Simulation summary

According to r²SCAN, PbTa2O6 (space group Amm2) has a theoretical minimum direct band gap of 3.24 eV.